Simulation summary

compound	space group	system	theory	density of states within about 0.2 eV of the Fermi level [states/eV per atom]
NbMoSe4	-	2D form, under an in-plane biaxial strain of -0.8%	DFT-r2SCAN	0.616
Sr2TiBiO6	No. 123	in the unit cell of Sr2TiTaO6	TPSS	0.084
RbPbInP2	No. 115	-	WC	0.327
AlTaC2	P3m1	on the lattice of AlVC2	DFT-PBEsol	0.128